DFT results

With DFT-r2SCAN, we obtain for Ni2Si in P-62m a ρλ along the worst axis of 20.4 ×10⁻¹⁶ Ω m².
Calculations on BaIn₄Te₇ in Pmn2₁, No. 31 with r2SCAN + spin-orbit coupling yield a spin-orbit-induced spin splitting in the valence band of 0.00 meV, a valence-band spin-splitting coefficient α of 0.10 eV Å, a conduction-band spin splitting of 23 meV and a linear spin-splitting coefficient of the conduction band of 0.28 eV Å.
Calculations on K₂SrCdP₂ in Pmc2₁, No. 26 with DFT-HSE06 yield a calculated VBM–CBM gap of 1.31 eV.
Calculations on Y₃HfZr₂N₆ in C2/m, No. 12 with DFT-r2SCAN yield a bulk elastic modulus of 218 GPa.
Calculations on C₅H₈BrIN₂OS in P1̄, No. 2 with r2SCAN+rVV10 yield a ΔHf of -0.26 eV per atom.
Calculations on Rh2CuSb in I4/mmm with DFT-r2SCAN yield an intensity reflection coefficient at 450 nm of 45 %, an intensity reflection coefficient at 550 nm of 52 %, an intensity reflection coefficient at 633 nm of 54 % and an intensity reflection coefficient at 650 nm of 54 %.
With DFT-r2SCAN, we obtain for Na3La9O3(BO3)8 in P-62m a CBM effective mass of 1.70 m_e.
With DFT-r2SCAN, we obtain for Y3MgPd2CuAl2 in Amm2 an average Bader volume of Y of 16.1 Å³, an average Bader volume of Mg of 8.1 Å³, an average Bader volume of Pd of 30.8 Å³, an average Bader volume of Cu of 28.4 Å³ and an average Bader volume of Al of 17.5 Å³.